Calculated properties

| Formula | Symmetry | Case | Method | Remark | Result |
|---|---|---|---|---|---|
| CuAgGa$_{2}$Se$_{2}$Te$_{2}$ | P1, triclinic | same cell size and shape as CuAgAl$_{2}$Se$_{2}$Te$_{2}$ | HISS | - | computed smallest direct gap 1.749 eV |
| Ba$_{2}$AuO$_{2}$Cl | R$\bar{3}$m, rhombohedral | - | r2SCAN | - | ΔH$_{f}$ -2.3 eV per atom |
| Cs5AuO2Te | P4/mmm | - | LDA | doubtful | harmonic mean of the directional hole effective masses 1.590 m_0 |
| yttrium indium nitride Y$_{2}$InN | R$\bar{3}$m, rhombohedral | - | LDA | - | DOS within ~0.2 eV of E$_{F}$ 0.602 states/eV per atom; ⟨v$_{F}$⟩ 4.046 10⁵ m/s |
| Ag3Mg2BiO6 | C2/m | on the lattice of Na3Mg2BiO6 | r2SCAN-L | - | DOS within ~0.4 eV of E$_{F}$ 0.215 states/eV per atom |
| ZrSn$_{3}$S$_{3}$Se$_{5}$ | P3m1, trigonal | - | HSE06 | - | computed smallest direct gap 1.621 eV |
| potassium rhodium oxide KRhO$_{2}$ | P6$_{3}$/mmc, hexagonal | - | MN15 | - | computed smallest direct gap 5.543 eV |
| MgScIrPt intermetallic | F$\bar{4}$3m, cubic | - | mBEEF | - | atomic volume 16 Å³ per atom |